Mg3SbAs in No. 67 by PET-OMat-S (machine-learned potential) => bulk modulus 43 GPa
beta-silicon nitride in No. 176, neutral lithium at an interstitial site, Si-rich limit, 42-atom supercell by DFT (PBEsol) => formation energy 2.03 eV
WZ gallium arsenide(11-20) surface, 12.0 Å slab by PBE+D4 (remark: doubtful: it includes the strain energy of another functional's geometry) => surface energy 0.78 J/m2 [experiment: GaAs (F-43m): surface energy = 0.76 J/m² ((110) face, fracture surface energy)]
ordered WSe1.25S0.75 in No. 8, bismuth incorporated on the sulfur sublattice (site 1 of 3), 1 in every 6 substituted by DFT-LDA (remark: doubtful: the moment doesn't fit the electron count, so bands are partly filled on this k-mesh) => net spin moment of the cell 0.735 μB, largest spin moment on one atom 0.104 μB
Ba2PCl in R-3m, (11-20) surface, 6.8 Å film by DFT (PBEsol) => ionization potential 2.92 eV
ZrSnTe4 in No. 10, 2D sheet, 1 layer thick by DFT-LDA => density of states within about 0.2 eV of the Fermi level 0.367 states/eV per atom
trigonal tellurium in No. 152, neutral single vacancy, 27-atom host supercell, chemical potentials taken from the elemental phases by WC (remark: doubtful: it includes the strain energy of another functional's geometry) => formation energy 1.26 eV [experiment: Te (P3121): vacancy formation energy = 0.8 eV (single crystal, approximate, from quenched-in acceptor concentration attributed to vacancies, quenching)]
Ti2TaAl3(110) surface in No. 47, 6.9 Å slab by optB86b-vdW (remark: doubtful: it includes the strain energy of another functional's geometry) => surface energy 2.01 J/m2
IrCuAl4 in No. 97, neutral iridium-on-copper antisite defect, 24-atom supercell by DFT (PBE) => mean outward shift of the defect site's first shell of neighbours 0.000 Å, largest shift of a host atom 0.102 Å
FeCo2Ni(110) surface in No. 123, 5.2 Å slab by DFT (PBEsol) => density of states within about 0.2 eV of the Fermi level 1.380 states/eV per atom, spin polarisation near the Fermi level -76.59 %, largest spin moment on one atom 2.856 μB
CuAl3 in Pm-3m, (111) surface, 4.5 Å film by DFT (PBE) => work function 4.24 eV
TaWMo2P4 in No. 8, neutral vacancy on the phosphorus sublattice (next to 3 Mo and 3 W), 24-atom supercell by DFT (PBE) => mean outward shift of the defect site's first shell of neighbours 0.028 Å, largest shift of a host atom 0.072 Å
SrCuP(11-20) surface in No. 194, 8.3 Å slab by DFT (PBE) => electron affinity 2.66 eV
InAlP2 in P-4m2, neutral In vacancy, 32-atom cell, from the pure elements by DFT (PBE) (remark: doubtful: it includes the strain energy of another functional's geometry) => formation energy 3.94 eV
K4Ta3NbS12 in No. 160 by MS2 (remark: doubtful: the cell and its end members may not have kept one structure) => energy of mixing from KNbS3 and KTaS3 in the R3m structure -0.208 meV/atom
ordered Sn0.375Si0.125Ge0.5 in No. 215 by GFN1-xTB (tight binding) => volume 26.7 Å³/atom
BaMoAs2O8 in No. 12 by SevenNet-l3i5 (machine-learned potential) => bulk modulus 50 GPa
MgBr2 in C2/m by HSE06@PBE => calculated band gap 5.55 eV [experiment: MgBr2 (P-3m1): band gap = 8.2 eV]
GaAl2As3 in No. 44, neutral vacancy on the arsenic sublattice (next to 2 Al and 2 Ga), 30-atom host supercell, chemical potentials taken from the elemental phases by PBE+D3(BJ) (remark: doubtful: it includes the strain energy of another functional's geometry) => formation energy 3.79 eV
nickel (Ni), slab cut parallel to the (0001) plane, ≈12 Å thick, Ni → Au substitution at the outermost Ni sites by DFT-LDA => density of states within about 0.2 eV of the Fermi level 1.446 states/eV per atom, spin polarisation near the Fermi level -76.82 %, largest spin moment on one atom 0.664 μB
ordered Ge0.75Si0.25O2 in No. 71, neutral vacancy on the oxygen sublattice (site 1 of 3), 36-atom host supercell, chemical potentials taken from the elemental phases by r2SCAN meta-GGA => formation energy 5.16 eV
MnCoPtNi in Pmm2 by DFT (PBEsol) => volume 12.3 Å³/atom
Ge2Sn3SiN8 in No. 8 by DFT (PBE) => volume 11.6 Å³/atom
NiAsSe(001) surface in No. 198, 5.9 Å slab by DFT (PBE) => surface energy 0.48 J/m2
Na2PdAs2(100) surface in No. 63, 6.0 Å slab by DFT (PBE) => calculated smallest direct gap 0.566 eV
Sc2Ge2Te5 in No. 164, phosphorus incorporated on the tellurium sublattice (next to 6 Ge), 1 in every 20 substituted by DFT-LDA => calculated widest gap near the Fermi level 0.456 eV, calculated gap between filled and empty levels 0.000 eV
AuCu2Sn3(110) surface in No. 12, 8.2 Å slab by SevenNet-l3i5 (machine-learned potential) => surface energy 0.58 J/m2
Fe2P-type Pt2Ge(10-10) surface, 17.8 Å slab by SevenNet-l3i5 (machine-learned potential) => surface energy 0.98 J/m2
Cd2PCl(11-20) surface in No. 160, 8.6 Å slab by r2SCAN+D4 => ionization potential 5.51 eV
In2Ga2Se3Te in No. 156, silicon incorporated on the gallium sublattice (next to 1 In and 3 Se), 1 in every 8 substituted by PBE+D3(BJ) (remark: doubtful) => net spin moment of the cell 0.333 μB, largest spin moment on one atom 0.033 μB
In6TeSe3S2, sheet by DFT-LDA (remark: doubtful) => electron affinity 4.78 eV
YScInN3 in Imm2, (010) surface, 4.7 Å film by DFT (PBE) => electron affinity 2.50 eV